monoclinic GeSi₂O₆ (C2, #5), +2.4% uniaxial deformation along [100], cell otherwise fixed / PBEsol / energy relative to the unstrained cell 1.456 meV/atom / uniaxial stress, positive in tension 1.623 GPa
monoclinic InGa₃PAs₃ (Pm, #6), -2.25% uniaxial deformation along [010], cell otherwise fixed / AM05 / energy relative to the unstrained cell 4.781 meV/atom / uniaxial stress, positive in tension -2.910 GPa
monoclinic LaLuTa₂O₈ (C2, #5), (100) plane strained biaxially by -2.4% / LDA / electron effective mass 1.33 m_e
trigonal Cu₂InAlO₄ (P3̄m1, #164) / MACE-MPA-0 (machine-learned potential) / elastic constant C44 23.83 GPa / Poisson's ratio (Hill average) 0.352 / longitudinal speed of sound in a polycrystal 5.763 km/s / transverse speed of sound in a polycrystal 2.755 km/s / elastic Debye temperature 400.0 K